Calculated properties

Q: What does r2SCAN molecular dynamics give for one impact of a neutral 25 eV Xe atom on clean Si(100)-p(2×2) asymmetric-dimer surface after addition of 13.5 F/nm² (incident along the normal, on a line that passes 0.72 Å from F 1.0 Å above the top and 1.81 Å from Si 0.2 Å below the top, slab at 0 K, depths below the host's highest atom, negative above it) (remark: the total energy wasn't well conserved; one trajectory, not a mean)?
A: The gain in potential energy (at 63.8 fs) is 6.49 eV, the gain in potential energy (at 82.7 fs) is 8.77 eV, the gain in potential energy (at 191.1 fs) is 15.95 eV, the gain in potential energy (at 350.1 fs) is 12.32 eV, the gain in potential energy (at 551.1 fs) is 9.15 eV and the gain in potential energy (at 698.1 fs) is 7.49 eV.

Task: estimate the r2SCAN molecular dynamics result for the recoil ejection of H2O from the surface of OH-terminated a-SiO$_{2}$, reconstructed, then dosed with HCl at 1.4 nm⁻² (kick along the outward normal to the group H2O as a whole, which has no covalent bonds to the surface and whose O lies 2.30 Å below the highest atom, 1.45 nm² cell at 0 K, one trajectory after a recoil of 1.096 eV) (remark: may be off, as the trajectory didn't conserve energy well; a learned potential made the glass).
Answer: gain in potential energy (at 16.3 fs) 0.09 eV, gain in potential energy (at 31.3 fs) 0.18 eV, gain in potential energy (at 47.8 fs) 0.24 eV, gain in potential energy (at 65.09 fs) 0.32 eV, gain in potential energy (at 83.91 fs) 0.44 eV and gain in potential energy (at 104.91 fs) 0.62 eV

Task: estimate the r2SCAN molecular dynamics result for one impact of a neutral 25 eV Kr atom on clean m-HfO$_{2}$($\bar{1}$11) (incident along the normal, on a line that passes 0.80 Å from O 1.2 Å below the top and 1.59 Å from Hf 1.2 Å below the top, slab at 0 K, depths below the host's highest atom, negative above it) (remark: one trajectory, not a mean).
Answer: gain in potential energy (at 322.3 fs) 8.48 eV